Simulation summary

1. diamond-cubic germanium, +0.75% (001) biaxial strain: PBEsol on HSE06 bands + spin-orbit coupling (remark: doubtful) hole mobility μ⊥ at 300 K (perpendicular to the strain plane) 9548 cm2/V·s [expt.: unstrained Ge (Fd-3m): hole mobility 1900 cm²/(V s) (bulk)]